GePtSe (Pca2₁, orthorhombic) / HSE06 + SOC / intrinsic Seebeck coefficient at 600 K with DOS scattering: -587 μV K⁻¹ / intrinsic Seebeck coefficient at 900 K with DOS scattering: -415 μV K⁻¹